Computed values

formula & symmetry & system & theory & remark & result \\
\hline
CdO & Pmmn, No. 59 & neutral O vacancy defect (site 1 of 2), 24-atom cell, Cd-rich & HSE06 & doubtful: it includes the strain energy of another functional's geometry & E$_{form}$ 0.61 eV \\
PtN$_{2}$ & Pa-3, No. 205 & substitutional vanadium on the Pt site, 1 in 8 & r²SCAN & doubtful: the moment doesn't fit the electron count, so bands are partly filled on this k-mesh & calculated gap between the highest occupied and lowest unoccupied levels 0.000 eV \\
BiAt & C2/m, No. 12 & substitutional P on the Bi site (5-fold site), 1 in 12 & r2SCAN+D3(BJ) & - & a 15.17 angstrom; b-axis lattice constant 4.382 angstrom; c lattice constant 10.72 angstrom; doped-site bond distance d$_{avg}$, averaged over the 5 nearest neighbours 2.887 angstrom; change in average atomic volume -2.100 % \\
MgAgGaSe$_{3}$ & Cm, No. 8 & substitutional I on the Se site (next to 1 Ag, 2 Ga and 1 Mg), 8.33% I & r²SCAN & - & a 13.75 angstrom; b-axis lattice constant 4.310 angstrom; c lattice constant 5.920 angstrom; doped-site bond distance d$_{avg}$, averaged over the 4 nearest neighbours 2.922 angstrom; change in average atomic volume 3.918 % \\